Calculated properties

nitrogen-vacancy–sulfur complex near the interface of Si3N4-capped polar GaN, 1.4 Å into the GaN from interface 1, the Ga face, (0001), of GaN against Si3N4; HISS (remark: one site in one model; a lower state of another sort isn't counted; not checked against measurements); E_b(S) at constant q = -1 (vs. free S atom, E_b > 0 means bound): 3.46 eV; binding energy with respect to free atomic sulfur for a Fermi level at the GaN conduction-band edge (positive means favourable): 4.09 eV
complex of added sulfur and a trivalent carbon center (back-bonded to three Si) near the interface in SiO2-covered polar-face 4H-SiC, 0.9 Å into the 4H-SiC from interface 2, the C face, (000-1), of 4H-SiC against SiO2; HISS (remark: one site in one model; the site was built around H, so may be tight; a lower structure may be missing; its depth differs with its charge; not checked against measurements); E_b(S) at constant q = +1 (vs. free S atom, E_b > 0 means bound): 3.04 eV; E_b(S) at constant q = 0 (vs. free S atom, E_b > 0 means bound): 2.31 eV; S binding energy E_b (vs. free atom, positive = bound, E_F at the 4H-SiC VBM): 2.94 eV; binding energy relative to an isolated S atom with the Fermi level at midgap of 4H-SiC (positive = bound): 2.31 eV
oxygen vacancy with incorporated sulfur near the interface between amorphous HfO2 and the amorphous In2O3 beneath it, 6.5 Å into the amorphous In2O3 from interface 1; hybrid DFT (HSE06) (remark: one site in one model; not checked against measurements); E_b(S) at constant q = +1 (vs. free S atom, E_b > 0 means bound): 3.07 eV; E_b(S) at constant q = 0 (vs. free S atom, E_b > 0 means bound): 4.70 eV
near-interface O vacancy with incorporated S in the HfO2/Si(001) stack, 0.3 Å into the amorphous HfO2 from interface 1, the upper (001) face of Si against HfO2; HISS (remark: one site in one model; the defect moves or rebonds away from this site; a nearby site is lower; not checked against measurements); E_b(S) at constant q = 0 (vs. free S atom, E_b > 0 means bound): 4.59 eV; E_bind (isolated S atom reference, E_F = E_CBM(Si), > 0 if bound): 4.59 eV